Calculated properties

* amorphous InGaZnO4 (a-InGaZnO4), Ga atom (bonded to 4 O; 2.24 Å from the defect) at an O vacancy holding one H (charge +1; as H on metal; the missing O was bonded to 3 In and 1 Ga; nearest metals In at 2.1 Å, In at 2.2 Å, Ga at 2.3 Å, In at 2.3 Å and Ga at 3.3 Å): r2SCAN (remark: not checked against measurements; a learned potential made the glass; without the cell's charged background, about 0.2 eV higher per unit of positive charge; with the core hole its sign may differ) initial-state Ga 1s core-level binding energy shift relative to the Ga average in the defect-free film 0.62 eV, initial-state ΔBE(Ga 1s) vs. the same atom without the defect 0.30 eV
* (101)-oriented α-cristobalite SiO2 with surface concentrations of 2.4 × 10¹⁴ OSi(CH3)3/cm² and 2.4 × 10¹⁴ OH/cm², O atom (in CO2; bonded to C) of reacted CO2 (turned into C2H3O2 (with CH3 from the slab, on Si)), areal coverage of 0.61 per square nanometer: r2SCAN+rVV10 (remark: one of several forms of this termination; other products may be lower) O-C bond distance 1.21 Å, height relative to the topmost heavy atom of the surface before adsorption 0.8 Å
* surface reaction CH2CCH2(ads) + O(ads) → CH2CCH(ads) + OH(ads) on Ru(10-11): optB88-vdW//rev-vdW-DF2 (remark: the same calculation in rev-vdW-DF2 missed its lab check) E_TS − E_IS, with the reactants adsorbed separately as the initial state 1.21 eV